First-principles data

With r2SCAN ΔSCF on r2SCAN+rVV10 geometries, we obtain for a surface Zn atom (bonded to 3 O, and to N of the adsorbate; 0.1 Å above the adsorbate-free surface's top heavy atom; one of 2 alike) beside the adsorbed product of the step SiH2(NEt2)2 → SiH2(NEt2)* + NEt2* on bare (10-10) facet of hexagonal wurtzite ZnO (surface coverage 0.75 nm⁻²) (remark: its lab check passed, but had no case like this; its calibration, in a metal, may not carry over; the product may have lower forms) an EB(Zn 2p3/2) (adsorbate-free surface E_vac = 0, calibrated to one experimental line) of 1026.09 eV.